{"formula": "a single Sn adatom on Ag(111)", "xc": "r²SCAN+rVV10", "nearest Ag neighbor distance at the minimum-energy binding site [Å]": 2.74, "height h at the preferred adsorption site, above the top atom of the clean surface [Å]": 2.13, "Bader charge at the preferred adsorption site [e]": 0.33, "abs(ms) of the adatom from Hirshfeld partitioning, lowest-energy adsorption site [μ_B]": 0.00, "hcp-hollow energy minus fcc-hollow energy [eV]": 0.046}